Computed values

r2SCAN run on Rh17S15 (Pm-3m), interstitial F finished: binding energy of one added F atom = 2.19 eV, volume that one added F atom takes up = 4.8 Å³, change of the cell's net moment with one F atom added = 0.00 μB
r2SCAN run on orthorhombic Ti2HfC3 (Immm, #71), interstitial F atom (remark: with one C atom pushed out of its site, with the framework broken) finished: binding energy of one added F atom = 1.65 eV
r2SCAN run on AlHf3C2 MAX phase, interstitial F atom finished: binding energy of one added F atom = 3.79 eV, volume that one added F atom takes up = 2.6 Å³, change of the cell's net moment with one F atom added = 0.00 μB
PBEsol run on MAX-phase InZr2N, interstitial F atom finished: binding energy of one added F atom = 2.29 eV, volume that one added F atom takes up = 8.7 Å³, change of the cell's net moment with one F atom added = 0.00 μB
r2SCAN+rVV10 run on monoclinic CdHg2Te3 (Cc, #9), interstitial F atom finished: binding energy of one added F atom = 2.20 eV, volume that one added F atom takes up = -4.2 Å³, change of the cell's net moment with one F atom added = 0.00 μB
r2SCAN+U run on LTO NiLa2O4, interstitial F atom finished: binding energy of one added F atom = 3.08 eV, volume that one added F atom takes up = -0.5 Å³, change of the cell's net moment with one F atom added = 1 μB
r2SCAN run on tetragonal Cu4Ge (I4/m, #87), interstitial F atom finished: binding energy of one added F atom = 0.74 eV, volume that one added F atom takes up = 16.1 Å³, change of the cell's net moment with one F atom added = 0.00 μB
r2SCAN run on Nb3B2 (P4/mbm), interstitial F finished: binding energy of one added F atom = -0.47 eV, volume that one added F atom takes up = 9.1 Å³, change of the cell's net moment with one F atom added = 0.00 μB
r2SCAN run on hexagonal Ti3GaN2 (P6_3/mmc, #194), interstitial F atom finished: binding energy of one added F atom = 2.07 eV, volume that one added F atom takes up = 6.5 Å³, change of the cell's net moment with one F atom added = 0.00 μB
r2SCAN+rVV10 run on monoclinic CdNa2Ge2Se6 (Cc, #9), interstitial F atom (remark: with the framework broken) finished: binding energy of one added F atom = 2.13 eV
r2SCAN run on cubic Zn3Mo3N (Fd-3m, #227), interstitial F atom finished: binding energy of one added F atom = -0.48 eV, volume that one added F atom takes up = 14.3 Å³, change of the cell's net moment with one F atom added = 0.00 μB
r2SCAN run on RuO3 (P6322), interstitial F (remark: with one O atom pushed out of its site, with the framework broken) finished: binding energy of one added F atom = -0.05 eV
revTPSS run on hexagonal Sc3GeN2 (P6_3/mmc, #194), interstitial F atom finished: binding energy of one added F atom = 2.48 eV, volume that one added F atom takes up = 6.7 Å³, change of the cell's net moment with one F atom added = 0.00 μB
r2SCAN run on monoclinic MoSc3N4 (P2/c, #13), interstitial F atom finished: binding energy of one added F atom = -0.39 eV, volume that one added F atom takes up = 12.5 Å³, change of the cell's net moment with one F atom added = 1 μB
PBEsol run on rhombohedral TiZr3N4 (R-3m, #166), interstitial F atom finished: binding energy of one added F atom = -0.42 eV, volume that one added F atom takes up = 10.9 Å³, change of the cell's net moment with one F atom added = 0.00 μB
r2SCAN run on rhombohedral MoW7 (R-3m, #166), interstitial F atom finished: binding energy of one added F atom = -2.33 eV, volume that one added F atom takes up = 11.2 Å³, change of the cell's net moment with one F atom added = 0.00 μB
r2SCAN run on Fe2P-type Pd2Ge, interstitial F atom finished: binding energy of one added F atom = 0.88 eV, volume that one added F atom takes up = 15.9 Å³, change of the cell's net moment with one F atom added = 0.00 μB
r2SCAN+rVV10 run on monoclinic Nb2Te3 (C2/m, #12), interstitial F atom finished: binding energy of one added F atom = 2.37 eV, volume that one added F atom takes up = 79.9 Å³, change of the cell's net moment with one F atom added = 0.00 μB
r2SCAN run on orthorhombic IrGe (Pnma, #62), interstitial F atom finished: binding energy of one added F atom = -0.16 eV, volume that one added F atom takes up = 17.8 Å³, change of the cell's net moment with one F atom added = 0.00 μB
r2SCAN+rVV10 run on tetragonal In4BiTe3 (I4/mmm, #139), interstitial F atom finished: binding energy of one added F atom = 2.29 eV, volume that one added F atom takes up = 17.5 Å³, change of the cell's net moment with one F atom added = 0.00 μB
r2SCAN run on hexagonal InSc2N (P6_3/mmc, #194), interstitial F atom finished: binding energy of one added F atom = 3.84 eV, volume that one added F atom takes up = 10.2 Å³, change of the cell's net moment with one F atom added = 0.00 μB
r2SCAN run on Ti2Ge3Si (C2221), interstitial F finished: binding energy of one added F atom = 0.96 eV, volume that one added F atom takes up = 15.6 Å³, change of the cell's net moment with one F atom added = 0.00 μB
r2SCAN run on rhombohedral Ga41Mo8 (R-3, #148), interstitial F atom (remark: with the framework broken) finished: binding energy of one added F atom = 3.31 eV
revTPSS run on cubic Hf6ScN8 (Fm-3m, #225), interstitial F atom finished: binding energy of one added F atom = 0.48 eV, volume that one added F atom takes up = 7.9 Å³, change of the cell's net moment with one F atom added = 0.00 μB